First-principles data

BiAl(BO3)2 (C2) by r2SCAN, of the electrons alone, at long wavelengths → refraction index 1.725, refractive index anisotropy (Δn) 0.147
Na4Ti3OsO12 (Pc) by r2SCAN, of the electrons alone, at long wavelengths → refraction index 2.958, refractive index anisotropy (Δn) 0.024
RbK2Li(SO4)2 (P-3m1) by r2SCAN, of the electrons alone, at long wavelengths → refraction index 1.536, refractive index anisotropy (Δn) 0.005
Cs2Y2W3O13 (C2/c) by r2SCAN, of the electrons alone, at long wavelengths → refraction index 1.713, refractive index anisotropy (Δn) 0.097